Computed values

1. kyanite (Al2SiO5) (space group P-1), Al on Si's site, site 2i at 0.31 0.29 0.67: DD-RSH-CAM (remark: further charges may be stable) emission width at 300 K (electron capture at charge 0) 0.93 eV
2. C12H16AgBF4N4O2 (space group P-4), (111) surface, ending in half a plane of H over 2 H, half a plane of C, CN (out of CH2N), H, C (out of CN) and H, from the bulk band edges: r²SCAN+rVV10 ionization potential 6.70 eV
3. FeTiTaO6 (space group P42nm), (110) surface, ending in 3 O over Fe2Ti2Ta2O6, from the bulk band edges: r²SCAN+U ionization potential 7.62 eV
4. SnO1.958Te0.042 (space group P42/mnm), random alloy: r2SCAN mixing energy 73.8 meV/atom, interaction parameter 5.425 eV per shared site, density 6.91 g/cm³, volume above Vegard's law 0.3 %
5. Ta3TeI3Br4 (space group P3m1): HSE06 computed layer band gap 1.56 eV
6. Ni3Si0.5Ge0.5 (space group Pm-3m), random alloy: r2SCAN mean nearest neighbour distances (Ni–Si) 2.46 Å, mean nearest neighbour distances (Ni–Ge) 2.49 Å
7. (0001) CrMn3S6 surface (space group R-3), terminated by a half layer of Cr, with 3 S beneath: r2SCAN surface energy 0.61 J/m²
8. Ag2ErTbSe4 (space group Cmm2), Se vacancy, Wyckoff 4e, x = 0, y = 0.3, z = 0.28: r²SCAN with HSE06 band edges (remark: further charges may be stable; 4f levels left out) transition level above valence band (+2/0) 0.62 eV, transition level below conduction band (+2/0) 1.20 eV
9. (010) ZnTa3N surface (space group Cmcm), Zn-terminated, with 2 Ta beneath: r2SCAN surface energy 2.64 J/m²
10. ZnCdMg30O32 (space group P4/mmm), neutral Zn vacancy, Zn-rich regime: r2SCAN unrelaxed formation energy 6.31 eV
11. monoclinic InVO4 (space group C2/m), (001) surface, ending in O over V, from the bulk band edges: HSE06 ionization potential 9.25 eV
12. CuAu-I ordered GaInAs2, Fe incorporated on the Ga sublattice, growth conditions giving the lowest defect formation energy: r²SCAN+rVV10 with HSE06 band edges formation energy with Fermi level at valence band top (charge +2) 1.89 eV, formation energy with Fermi level at valence band top (charge +1) 1.27 eV, formation energy with Fermi level at valence band top (charge 0) 0.90 eV, formation energy with Fermi level at valence band top (charge -1) 1.44 eV, formation energy with Fermi level at valence band top (charge -2) 2.92 eV
13. Sr2ZrO4 (space group Pbam), self-trapped hole: r2SCAN trapping energy 0.61 eV, level above valence band 1.76 eV, distortion energy 1.15 eV, hopping barrier 0.28 eV
14. Cs2Ni(NO3)4 (space group P-1), (010) surface, ending in half a plane of O over half a plane of O, half a plane of O, N, half a plane of O and N, from the bulk band edges: r²SCAN+U electron affinity 3.81 eV
15. Ir2CaP2 (space group P3221), As incorporated on the P sublattice, growth conditions giving the lowest defect formation energy: r²SCAN with HSE06 band edges formation energy with Fermi level at valence band top (charge 0) 0.20 eV
16. W2InAgO8 (space group P2/c), N incorporated on the O sublattice, 4g site at (0.38, 0.12, 0.9): HSE06 transition level above valence band (+1/-1) 0.72 eV, transition level below conduction band (+1/-1) 2.80 eV